According to PET-OMat-S (machine-learned potential), WCr4Al (space group F-43m, No. 216) has a bulk modulus of 239 GPa.
According to PET-OMat-S (machine-learned potential), MgCoFe2B (space group P4/mmm, No. 123) (remark: doubtful: the cell is unstable against strain in DFT) has a bulk modulus of 134 GPa.
At the GGA-PBEsol level, NbV2Ge (space group Ama2, No. 40) (same cell size and shape as NbV2Si) shows a bulk modulus of 219 GPa.
According to SevenNet-l3i5 (machine-learned potential), AuScO2 (space group R-3m, No. 166) (same cell size and shape as AgScO2) has a bulk modulus of 129 GPa.